Calculations on Nb5C2N3 (space group R-3m) with SevenNet-l3i5 (machine-learned potential) yield a formation energy of -0.78 eV atom⁻¹.
With MACE-MPA-0 (machine-learned potential), we obtain for AlGaB2P4 (space group P-42m) a formation energy of -0.21 eV atom⁻¹.
With vdW-DF-cx, we obtain for tetragonal Ba₂ScNbO₆ (space group P4/mmm, no. 123) (remark: doubtful: it includes the strain energy of another functional's geometry) a formation energy of -3.43 eV atom⁻¹.
With r2SCAN+rVV10, we obtain for CaZnSi₂O₆ clinopyroxene a formation energy of -2.93 eV atom⁻¹.
Calculations on TiNb2TaC4 (space group P2/m) with DFT-PBE yield a formation energy of -0.73 eV atom⁻¹.
Calculations on Ruddlesden–Popper Sr₃V₂O₇ with DFT (LDA) (remark: doubtful: it includes the strain energy of another functional's geometry) yield a formation energy of -3.19 eV atom⁻¹.
With PET-MAD-S 1.6 (machine-learned potential), we obtain for tetragonal W₄NS (space group I-4m2, no. 119) a formation energy of 0.47 eV atom⁻¹.
With DFT-PBE, we obtain for tetragonal HfTiSi₂O₈ (space group I-4m2, no. 119) a formation energy of -2.98 eV atom⁻¹.
Calculations on orthorhombic TaWN₂ (space group Pmm2, no. 25) (Pmm2 site ordering, fraction of unlike pairs = 33%) with optB86b-vdW (remark: doubtful: it includes the strain energy of another functional's geometry) yield a formation energy of -0.83 eV atom⁻¹.
Calculations on trigonal AuCrS₂ (space group P-3m1, no. 164) with MACE-MPA-0 (machine-learned potential) yield a formation energy of -0.17 eV atom⁻¹.
Calculations on trigonal Ga₂InPSb₂ (space group P3m1, no. 156) with DFT-PBEsol yield a formation energy of -0.07 eV atom⁻¹.
Calculations on hexagonal YNi₂B (space group P6₂22, no. 180) with DFT-PBE yield a formation energy of -0.51 eV atom⁻¹.
With DFT-PBEsol, we obtain for orthorhombic Ce₂GaSb₄As (space group Cmmm, no. 65) a formation energy of -0.60 eV atom⁻¹.
With PBE+D3(BJ), we obtain for rhombohedral ordered CdS₀.₆Se₀.₄ (space group R3m, no. 160) (remark: doubtful: it includes the strain energy of another functional's geometry) a formation energy of -0.61 eV atom⁻¹.
With DFT-PBE, we obtain for orthorhombic Sr₃Co₆Ge₄P₂ (space group Immm, no. 71) a formation energy of -0.57 eV atom⁻¹.
With DFT-PBEsol, we obtain for tetragonal LaTiGe (space group P4/nmm, no. 129) a formation energy of -0.65 eV atom⁻¹.
With LAK, we obtain for trigonal GeTiO₄ (space group P321, no. 150) (remark: doubtful: it includes the strain energy of another functional's geometry) a formation energy of -2.53 eV atom⁻¹.
Calculations on Cu2InAlO4 (space group P-3m1) with WC yield a formation energy of -1.59 eV atom⁻¹.
Calculations on orthorhombic La₂PdCoSi₄ (space group Amm2, no. 38) with PET-OMat-S (machine-learned potential) yield a formation energy of -0.70 eV atom⁻¹.
With DFT-PBE, we obtain for monoclinic ZrGeSiN₄ (space group Pm, no. 6) (remark: doubtful: it includes the strain energy of another functional's geometry) a formation energy of -0.63 eV atom⁻¹.
With MACE-MPA-0+D3(BJ) (machine-learned potential), we obtain for orthorhombic Na₂ZnPbO₄ (space group C222₁, no. 20) a formation energy of -1.45 eV atom⁻¹.
With DFT (LDA), we obtain for cubic PbTiO3 (space group Pm-3m) a formation energy of -2.57 eV atom⁻¹. Experimentally, PbTiO3 (distorted CaTiO3 type, P4mm) has a formation enthalpy of -286.5 kcal/mol (298 K).
Calculations on orthorhombic Ta₂NbN₃ (space group Imm2, no. 44) with PET-MAD-S 1.6 (machine-learned potential) yield a formation energy of -1.36 eV atom⁻¹.
Calculations on monoclinic RuCoTi₂Si₈ (space group P2/m, no. 10) with DFT-PBEsol (remark: doubtful: it includes the strain energy of another functional's geometry) yield a formation energy of -0.41 eV atom⁻¹.